Calculated properties

- SnMg2S3 (space group Immm, #71): DFT (PBE) volume 20.5 A^3/atom
- rhombohedral germanium monotelluride, -0.8% biaxial strain in the (11-20) plane: PET-OMat-S (machine-learned potential) (remark: without LO-TO splitting) ω_max(Γ) 145 cm⁻¹; vs experimental value: unstrained GeTe (rhombohedral, R3m): highest zone-centre phonon = 122 cm⁻¹ (A1 mode, Raman)
- Rh2CuO4 (space group Fd-3m, #227), +0.5% biaxial strain in the (001) plane: DFT (PBEsol) crystal density 7.172 g/cm^3, mean nearest-neighbour (NN) spacing 2.016 angstrom, minimum first-shell distance around Cu 2.007 angstrom, longest Cu bond length in the first coordination shell 2.007 angstrom, lattice strain perpendicular to the (001) planes -0.896 %
- trigonal selenium (space group P3121, #152), +3% biaxial strain in the (0001) plane: MACE-MPA-0+D3(BJ) (machine-learned potential) (remark: without LO-TO splitting) ω_max(Γ) 215 cm⁻¹; vs experimental value: unstrained Se (trigonal, P3121): highest zone-centre phonon = 237 cm⁻¹ (A1 Raman)
- FeB-type HfSi (space group Pnma), +1% uniaxial strain along [100]: DFT (PBE) density of states within about 0.2 eV of the Fermi energy 0.228 states/eV per atom, E_strained − E_unstrained 0.959 meV atom⁻¹, applied uniaxial stress (σ > 0 for tension) 1.751 GPa
- CuNi3 (space group Cmmm, #65): DFT-LDA density of states within about 0.2 eV of the Fermi energy 1.432 states/eV per atom, average vF 2.145 10⁵ m/s, spin polarization near the Fermi level -56.14 %, maximum local spin moment 0.443 Bohr magnetons
- Al2SbAs (space group P-4m2, #115): DFT (PBEsol) lowest ω_opt(Γ) (< 0 if imaginary) 72.94 cm⁻¹
- Nb (space group Im-3m): GFN1-xTB (tight binding) longitudinal sound velocity vl (polycrystalline) 4.262 km/s, shear sound speed (polycrystalline) 2.107 km/s, Debye characteristic temperature from elastic data 263.5 K; vs experimental value: longitudinal speed of sound = 4.92 km/s (polycrystal, 293 K), transverse speed of sound = 2090 m/s, Debye temperature = 265 K (calorimetric, fit at T near theta/2)
- NbLi4O4 (space group I4/m, #87), +3% uniaxial strain along [100]: PET-MAD-S 1.6 (machine-learned potential) volume 10.7 A^3/atom
- Pt5Gd (space group P6/mmm, #191): DFT (PBEsol) formation energy -0.68 eV atom⁻¹
- BaSrHfTiO6 (space group F-43m): DFT (PBEsol) calculated band gap 2.41 eV
- Ti2PbMgO6 (space group I4mm, #107): DFT (PBE) volume 13.7 A^3/atom